Simulation summary

hexagonal Ba1 Mg6 Y1 (P-6m2)
functional: r²SCAN
C11: 40.6 GPa
C12: 30.7 GPa
C13: 16.5 GPa
C33: 69.1 GPa
C44: 12.9 GPa

triclinic O1 Zn1 Zr6 (P-1)
functional: r²SCAN
C11: 209 GPa
C12: 75.1 GPa
C13: 62.4 GPa
C22: 196 GPa
C23: 65.6 GPa
C33: 206 GPa

orthorhombic Si2 Y1 Zr1 (Amm2)
functional: r²SCAN
C11: 219 GPa
C12: 91.3 GPa
C13: 43.1 GPa
C22: 193 GPa
C23: 60.5 GPa
C33: 246 GPa

triclinic C₆H₄BF₃N₂Se (P-1)
functional: r²SCAN+rVV10
C44: 6.3 GPa
C55: 11.9 GPa
C66: 9.7 GPa
C14: -0.5 GPa
C15: 3.1 GPa
C16: 7.0 GPa

monoclinic Au1 V1 (C2/m)
functional: r²SCAN
C11: 169 GPa
C12: 113 GPa
C13: 126 GPa
C22: 160 GPa
C23: 112 GPa
C33: 182 GPa

tetragonal Ir1 O7 Sr3 Ti1 (I4mm)
functional: r²SCAN
C11: 289 GPa
C12: 115 GPa
C13: 82.7 GPa
C33: 283 GPa
C44: 70.4 GPa
C66: 77.1 GPa

monoclinic Cl2 Hg3 O2 (P2₁/c)
functional: r²SCAN
C11: 82.4 GPa
C12: 48.0 GPa
C13: 43.0 GPa
C22: 83.8 GPa
C23: 55.2 GPa
C33: 88.4 GPa

monoclinic Cu2 S5 Sr2 Zr1 (C2/m)
functional: r²SCAN
C11: 97.7 GPa
C12: 39.6 GPa
C13: 47.7 GPa
C22: 145 GPa
C23: 30.2 GPa
C33: 91.9 GPa

monoclinic Mo1 S5 Se1 Ta2 (Cm)
functional: r²SCAN+rVV10
C46: 3.3 GPa

monoclinic ordered Sr₀.₅Ca₂.₅Mn₂GaO₈ (Pm)
functional: r²SCAN+U
C44: 85.3 GPa
C55: 43.3 GPa
C66: 78.6 GPa
C15: 1.2 GPa
C25: 0.6 GPa
C35: -0.3 GPa

tetragonal Ag2 Pd5 Ta1 (I4/mmm)
functional: r²SCAN
C11: 235 GPa
C12: 138 GPa
C13: 134 GPa
C33: 208 GPa
C44: 62.4 GPa
C66: 92.0 GPa

Rb2Au3Tl (Pmma)
functional: r²SCAN
C44: 23.2 GPa
C55: 19.9 GPa
C66: 12.2 GPa

Y2ScGa2 (C2/m)
functional: r²SCAN
C44: 53.3 GPa
C55: 52.0 GPa
C66: 58.0 GPa
C15: -1.2 GPa
C25: 4.9 GPa
C35: -3.4 GPa

cubic Ca6 Ru1 Sr2 (Fm-3m)
functional: r²SCAN
C11: 21.6 GPa
C12: 13.2 GPa
C44: 10.8 GPa

tetragonal Fe1 Ni4 Zn3 (P4/mmm)
functional: r²SCAN
C11: 224 GPa
C12: 102 GPa
C13: 161 GPa
C33: 206 GPa
C44: 119 GPa
C66: 74.5 GPa

rhombohedral In1 Rh1 Ru2 Sc4 (R-3m)
functional: r²SCAN
C11: 186 GPa
C12: 109 GPa
C13: 92.9 GPa
C33: 193 GPa
C44: 47.5 GPa
C14: -10.5 GPa

monoclinic O11 Pb1 V6 (Cc)
functional: r²SCAN+U
C44: 81.9 GPa
C55: 89.2 GPa
C66: 65.8 GPa
C15: -2.1 GPa
C25: 4.0 GPa
C35: -1.9 GPa

cubic Bi1 Mg23 Y6 (Fm-3m)
functional: r²SCAN
C11: 57.0 GPa
C12: 37.7 GPa
C44: 34.3 GPa

monoclinic Au4 Ba3 P2 (C2/m)
functional: r²SCAN+rVV10
C44: 30.8 GPa
C55: 34.2 GPa
C66: 29.1 GPa
C15: -7.6 GPa
C25: -7.3 GPa
C35: -9.5 GPa

tetragonal Co4 Ge6 Sr1 (I-42m)
functional: r²SCAN
C11: 249 GPa
C12: 49.5 GPa
C13: 72.5 GPa
C33: 275 GPa
C44: 87.0 GPa
C66: 18.3 GPa

CoGaSn (C2/m)
functional: r²SCAN
C46: 22.0 GPa

monoclinic Ni1 O8 S2 Sn1 (C2/m)
functional: r²SCAN+U
C11: 86.4 GPa
C12: 44.2 GPa
C13: 29.3 GPa
C22: 168 GPa
C23: 69.1 GPa
C33: 111 GPa

orthorhombic bilayer lanthanum nickelate (Cmcm)
functional: r²SCAN+U
C11: 233 GPa
C12: 119 GPa
C13: 125 GPa
C22: 222 GPa
C23: 105 GPa
C33: 250 GPa

SbTe2Se6 (C2/m)
functional: r²SCAN+rVV10
C46: 8.8 GPa